* Al impurity at the Σ7 (321)[-111] symmetric tilt grain boundary of face-centered cubic Rh, one solute atom per 0.81 nm²: RPBE (remark: the same calculation in r2SCAN missed its lab check) minimum segregation energy over all sites, relative to a substitutional site in bulk Rh (negative if bound) -0.14 eV